When MnAl<sub>3</sub> (P4<sub>2</sub>/mnm) is calculated with r2SCAN, the max. atomic moment is 1.95 μB, the μ<sub>0M</sub> is 0.00 T, the abs(P(E<sub>F</sub>)) is 0.00 % and the energy of the lowest non-ferromagnetic order relative to the ferromagnetic state is -38.7 meV per magnetic atom. When ThCo<sub>2</sub>H<sub>6</sub> (P6/mmm) is calculated with r2SCAN, the rigidity modulus is 69 GPa and the Young's modulus is 175 GPa. We ran diffusion Monte Carlo on cohesion (with LDA's fixed nodes, against r2SCAN) on Mg<sub>5</sub>Te<sub>4</sub>S (Immm) and found that its diffusion Monte Carlo correction to the cohesive energy is 0.02 eV per atom. We ran r2SCAN on Mn3Al2B2 (Cmmm) and found that its max. atomic moment is 2.97 μB, its μ<sub>0M</sub> is 0.00 T, its abs(P(E<sub>F</sub>)) is 0.00 % and its energy of the lowest non-ferromagnetic order relative to the ferromagnetic state is -45 meV per magnetic atom.